Computed values

## wurtzite GaN [P63mc], B on Ga's site next to Mn on Ga's site, charge 0, C1 symmetry, local vibrational mode: the 3rd highest of 9
r²SCAN results
remark: may lie within the host's longitudinal optical band
mode kinetic energy fraction on the defect B: 0.33
fraction of the mode's kinetic energy on one N atom 1.67 Å from the defect B atom: 0.14
fraction of the mode's kinetic energy on one N atom 1.66 Å from the defect B atom: 0.09
fraction of the mode's kinetic energy on one N atom 1.62 Å from the defect B atom: 0.09
fraction of the mode's kinetic energy on a nearby N atom (larger contribution of 2 such atoms): 0.08
mode kinetic energy fraction on the smaller contributor of 2 nearby N atoms: 0.02